Simulation summary

| Formula | Symmetry | System | Theory | Result |
|---|---|---|---|---|
| O3-potassium chromium disulfide | - | point defect Sr_{K}, doped with 14.3% strontium | r2SCAN | total magnetic moment per cell 22 Bohr magnetons; max. atomic spin moment m_s 3.223 Bohr magnetons |
| ZrCrN2 | P-6m2 | - | PBE | magnetization M 0.44 μB/atom |